DFT results

θ-CuAl2 (112)[1-10] STGB with interstitial F, 0.83 nm² per solute atom by DFT (PBEsol) (remark: not checked against measurements; the fracture surfaces are metastable) -> Rice-Wang change in the work of separation per solute atom (negative if embrittling) (solute at its most stable site on either fracture surface) -1.47 eV
C solute at the Σ9(114)[1-10] STGB in bcc Mo, 0.84 nm² per solute atom by r2SCAN meta-GGA (remark: only its sign was checked against measurements) -> Rice-Wang change in the work of separation per solute atom (negative if embrittling) (solute left where the cleavage finds it) 0.49 eV, change in the work of separation per area (solute left where the cleavage finds it) 0.09 J/m²
H at the Al(111)/TiN(111) coincidence interface with Ti-terminated TiN, interfacial solute density of one atom per 0.90 nm², 13:12 surface cells in coincidence at 16.1°, TiN side strained by -1.7% and -1.7% by DFT (PBEsol) (remark: the same calculation in r2SCAN missed its lab check; an idealized interface, with no sites tried inside the TiN; the fracture surfaces are metastable; the conductor would break within itself first) -> Rice-Wang change in the work of separation per solute atom (negative if embrittling) (solute on the Al fracture surface) -0.08 eV
chlorine atom in place of scandium at the Σ5 [001](210) symmetric tilt grain boundary in L12 Al3Sc, 1.12 nm² per solute atom by DFT (PBEsol) (remark: not checked against measurements) -> Rice-Wang change in the work of separation per solute atom (negative if embrittling) (solute left where the cleavage finds it) -2.11 eV
interstitial nitrogen at the coincidence interface joining Si-terminated NiSi2(111) and Ta-terminated WC-type TaN(0001), interfacial solute density of one atom per 0.88 nm², 7:12 surface cells in coincidence at 10.9°, TaN side strained by -1% and -1% by r2SCAN meta-GGA (remark: this method missed its lab check; an idealized interface, with no sites tried inside the TaN; the host has moments that may be an artifact; the conductor would break within itself first) -> Rice-Wang change in the work of separation per solute atom (negative if embrittling) (solute on the TaN fracture surface) -2.03 eV, change in the work of separation per area (solute on the TaN fracture surface) -0.37 J/m²
H_i at the CoSi2(111)/Ru(0001) CSL interface (Si-terminated CoSi2), solute coverage 1 atom per 0.86 nm², 7:13 coincidence cell, 5.2° rotation, Ru strained 2% and 2% by RPBE (remark: the same calculation in r2SCAN missed its lab check; an idealized interface, with no sites tried inside the Ru; the conductor would break within itself first) -> Rice-Wang change in the work of separation per solute atom (negative if embrittling) (solute on the Ru fracture surface) -0.64 eV
Ti substitution for Ni at the (101) TB in MnP-type NiSi, 1.01 nm² per solute atom by RPBE (remark: not checked against measurements; the fracture surfaces are metastable) -> Rice-Wang change in the work of separation per solute atom (negative if embrittling) (solute at its most stable site on either fracture surface) -0.97 eV
interstitial H at the coincidence interface of Al-terminated θ-CuAl2(001) with two sheets of graphene, one solute atom per 1.08 nm², matched at 3:20 surface cells, rotated by 15°, graphene strained by 3.5% and -0.4% by r2SCAN+rVV10 (remark: the same calculation in r2SCAN missed its lab check; an idealized interface, with no sites tried inside the graphene) -> Rice-Wang change in the work of separation per solute atom (negative if embrittling) (solute on the CuAl2 fracture surface) 0.05 eV, change in the work of separation per area (solute on the CuAl2 fracture surface) 0.01 J/m²
Al at a Si site of the [001] Σ5 (310) symmetric tilt grain boundary in C1 (CaF2-type) CoSi2, 0.89 nm² per solute atom by RPBE (remark: not checked against measurements; the fracture surfaces are metastable; a lower, rearranged form isn't counted; the host has moments that may be an artifact) -> Rice-Wang change in the work of separation per solute atom (negative if embrittling) (solute at its most stable site on either fracture surface) 0.01 eV
Mg at the Σ9 symmetric tilt grain boundary with [1-10] tilt axis and (221) habit plane in fcc Cu, 0.77 nm² per solute atom by DFT (PBEsol) (remark: only its sign in r2SCAN was checked against measurements) -> Rice-Wang change in the work of separation per solute atom (negative if embrittling) (solute at its most stable site on either fracture surface) -0.46 eV
O impurity at the (10-11) symmetric tilt boundary with [1-210] tilt axis in hexagonal close-packed Ru, 0.66 nm² per solute atom by RPBE (remark: only its sign in r2SCAN was checked against measurements) -> Rice-Wang change in the work of separation per solute atom (negative if embrittling) (solute left where the cleavage finds it) -3.23 eV
F segregated to the coincidence interface between Mo(110) and Si-terminated 3C-SiC(111), interfacial solute density of one atom per 0.84 nm², 6:5 surface cells in coincidence at 19.5°, SiC side strained by 2.3% and 0.2% by r2SCAN meta-GGA (remark: this method missed its lab check; an idealized interface, with no sites tried inside the SiC) -> Rice-Wang change in the work of separation per solute atom (negative if embrittling) (solute on the Mo fracture surface) -3.24 eV, change in the work of separation per area (solute on the Mo fracture surface) -0.62 J/m²
interstitial O at the coincidence interface of B20 CoSi(001) with two sheets of graphene, 0.77 nm² per solute atom, 4:15 coincidence of surface unit cells, 15° in-plane rotation, strain in graphene of 0.8% and -3% by r2SCAN+rVV10 (remark: the same calculation in r2SCAN missed its lab check; an idealized interface, with no sites tried inside the graphene; may not be fully relaxed; the host has moments that may be an artifact; the interface was relaxed in a higher electronic state) -> Rice-Wang change in the work of separation per solute atom (negative if embrittling) (solute on the CoSi fracture surface) -0.29 eV, change in the work of separation per area (solute on the CoSi fracture surface) -0.06 J/m²
Cl at the coincidence interface of Mo(110) with Ti-terminated TiN(111), one solute atom per 0.98 nm², matched at 14:13 surface cells, rotated by 0.8°, TiN strained by 0.2% and -2.7% by DFT (PBEsol) (remark: the same calculation in r2SCAN missed its lab check; an idealized interface, with no sites tried inside the TiN) -> Rice-Wang change in the work of separation per solute atom (negative if embrittling) (solute on the Mo fracture surface) -4.37 eV
W at the Rh(111)/β-Si3N4(0001) coincidence interface, interfacial solute density of one atom per 1.56 nm², 25:3 surface cells in coincidence at 30°, Si3N4 side strained by 2% and 2% by DFT (PBEsol) (remark: the same calculation in r2SCAN missed its lab check; an idealized interface, with no sites tried inside the Si3N4; includes a transfer of charge that parted faces wouldn't have) -> Rice-Wang change in the work of separation per solute atom (negative if embrittling) (solute on the Si3N4 fracture surface) 3.42 eV
interstitial B at the coincidence interface of C54 TiSi2(001) with Ta-terminated WC-type TaN(0001), one solute atom per 1.38 nm², matched at 7:19 surface cells, rotated by 4.2°, TaN strained by -1.2% and -1.8%, with a the shortest axis and c the longest by RPBE (remark: the same calculation in r2SCAN missed its lab check; an idealized interface, with no sites tried inside the TaN; the conductor would break within itself first) -> Rice-Wang change in the work of separation per solute atom (negative if embrittling) (solute on the TiSi2 fracture surface) 0.03 eV
Ru segregant at the O-terminated Cu(111)/SiO2(0001) coincidence interface (SiO2 as α-quartz), interfacial solute density of one atom per 0.66 nm², 4:1 surface cells in coincidence at 0°, SiO2 side strained by 2.8% and 2.8% by DFT (PBEsol) (remark: the same calculation in r2SCAN missed its lab check; an idealized interface, with no sites tried inside the SiO2; the conductor would break within itself first; the bare oxygen-rich face may have a lower form) -> Rice-Wang change in the work of separation per solute atom (negative if embrittling) (solute on the Cu fracture surface) -0.30 eV
Al substitution for Ti at the (011) TB of C54 TiSi2, one solute per 1.13 nm² of boundary, lattice parameters ordered a < b < c by RPBE (remark: not checked against measurements; the fracture surfaces are metastable) -> Rice-Wang change in the work of separation per solute atom (negative if embrittling) (solute at its most stable site on either fracture surface) -1.82 eV
Ni-substituting Cu at the [001] symmetric tilt Σ5 (310) grain boundary in CsCl-type NiAl, 0.78 nm² per solute atom by DFT (PBEsol) (remark: not checked against measurements) -> Rice-Wang change in the work of separation per solute atom (negative if embrittling) (solute left where the cleavage finds it) -0.49 eV
B at a Si site of the [001] Σ5 (210) symmetric tilt grain boundary in C1 (CaF2-type) NiSi2, 1.30 nm² per solute atom by RPBE (remark: not checked against measurements; the fracture surfaces are metastable; the cut leaves faces that lie above the crystal's plain ones) -> Rice-Wang change in the work of separation per solute atom (negative if embrittling) (solute left where the cleavage finds it) 0.41 eV
interstitial H at the (112)[1-10] symmetric tilt grain boundary in C11b WSi2, one solute atom per 0.82 nm² by RPBE (remark: not checked against measurements) -> Rice-Wang change in the work of separation per solute atom (negative if embrittling) (solute at its most stable site on either fracture surface) -0.79 eV
Mo at the Cu(111)/β-Si3N4(0001) coincidence interface, interfacial solute density of one atom per 0.50 nm², 9:1 surface cells in coincidence at 0°, Si3N4 side strained by -0.3% and -0.3% by r2SCAN meta-GGA (remark: this method missed its lab check; an idealized interface, with no sites tried inside the Si3N4; the conductor would break within itself first; the fracture surfaces are metastable) -> Rice-Wang change in the work of separation per solute atom (negative if embrittling) (solute on the Cu fracture surface) 0.68 eV, change in the work of separation per area (solute on the Cu fracture surface) 0.22 J/m²
silver substituted for molybdenum at the (112)[1-10] symmetrical tilt grain boundary in C11b-structured MoSi2, 0.82 nm² per solute atom by RPBE (remark: not checked against measurements) -> Rice-Wang change in the work of separation per solute atom (negative if embrittling) (solute at its most stable site on either fracture surface) -2.12 eV
interstitial N at the coincidence interface of tetragonal MoSi2(110) with N-terminated TiN(111), one solute atom per 0.71 nm², matched at 4:9 surface cells, rotated by 0.1°, TiN strained by 0.9% and 0.6% by RPBE (remark: the same calculation in r2SCAN missed its lab check; an idealized interface, with no sites tried inside the TiN; the fracture surfaces are metastable) -> Rice-Wang change in the work of separation per solute atom (negative if embrittling) (solute on the TiN fracture surface) 0.06 eV
interfacial H at coincident Ru(0001)/TaN(0001) (WC type, N-terminated), interfacial solute density of one atom per 1.01 nm², 16:13 surface cells in coincidence at 13.9°, TaN side strained by 2.2% and 2.2% by RPBE (remark: the same calculation in r2SCAN missed its lab check; an idealized interface, with no sites tried inside the TaN; the fracture surfaces are metastable) -> Rice-Wang change in the work of separation per solute atom (negative if embrittling) (solute on the Ru fracture surface) -0.91 eV
P substituting for Al at the coincidence interface of Al-terminated θ-CuAl2(001) with TiN(001), interfacial solute density of one atom per 0.72 nm², 1:4 surface cells in coincidence at 0°, TiN side strained by 0.3% and 0.3% by r2SCAN meta-GGA (remark: this method missed its lab check; an idealized interface, with no sites tried inside the TiN) -> Rice-Wang change in the work of separation per solute atom (negative if embrittling) (solute on the CuAl2 fracture surface) -0.16 eV, change in the work of separation per area (solute on the CuAl2 fracture surface) -0.04 J/m²
O atom in an interstitial site at the Σ9 (221) symmetric tilt grain boundary with tilt axis [1-10] in CsCl-type RuAl, 0.80 nm² per solute atom by r2SCAN meta-GGA (remark: not checked against measurements) -> Rice-Wang change in the work of separation per solute atom (negative if embrittling) (solute left where the cleavage finds it) -0.58 eV, change in the work of separation per area (solute left where the cleavage finds it) -0.12 J/m², free-surface segregation energy from an interstitial site in bulk RuAl (negative if bound) (solute left where the cleavage finds it) -1.87 eV
Mn substituting for Co at the coincidence interface of Si-terminated CoSi2(111) with β-Si3N4(0001), interfacial solute density of one atom per 0.49 nm², 4:1 surface cells in coincidence at 0°, Si3N4 side strained by -1.2% and -1.2% by DFT (PBEsol) (remark: the same calculation in r2SCAN missed its lab check; an idealized interface, with no sites tried inside the Si3N4; the fracture surfaces are metastable) -> Rice-Wang change in the work of separation per solute atom (negative if embrittling) (solute on the CoSi2 fracture surface) 0.39 eV
Ti substituting for Al at the Σ3 (112)[1-10] symmetric tilt grain boundary in CsCl-type IrAl, one solute atom per 0.88 nm² by DFT (PBEsol) (remark: not checked against measurements) -> Rice-Wang change in the work of separation per solute atom (negative if embrittling) (solute at its most stable site on either fracture surface) -0.19 eV
O at the Mo(110)/β-Si3N4(0001) coincidence interface, interfacial solute density of one atom per 1.05 nm², 15:2 surface cells in coincidence at 19.5°, Si3N4 side strained by 3.6% and 1.5% by r2SCAN meta-GGA (remark: this method missed its lab check; an idealized interface, with no sites tried inside the Si3N4; the fracture surfaces are metastable) -> Rice-Wang change in the work of separation per solute atom (negative if embrittling) (solute on the Mo fracture surface) -1.10 eV, change in the work of separation per area (solute on the Mo fracture surface) -0.17 J/m²
nitrogen at the coincidence-lattice interface between the (0001) face of Ru and the (001) face of TiN, interfacial solute density of one atom per 1.01 nm², 16:11 surface cells in coincidence at 4.3°, TiN side strained by 3.1% and -0.2% by RPBE (remark: the same calculation in r2SCAN missed its lab check; an idealized interface, with no sites tried inside the TiN) -> Rice-Wang change in the work of separation per solute atom (negative if embrittling) (solute on the TiN fracture surface) 0.17 eV
Ti at the Ru(0001)/bcc Ta(110) coincidence interface, solute coverage 1 atom per 0.76 nm², 6:5 coincidence cell, 19.5° rotation, Ta strained 0.2% and -1.8% by DFT (PBEsol) (remark: the same calculation in r2SCAN missed its lab check; an idealized interface, with no sites tried inside the Ta; the conductor would break within itself first) -> Rice-Wang change in the work of separation per solute atom (negative if embrittling) (solute on the Ru fracture surface) -0.20 eV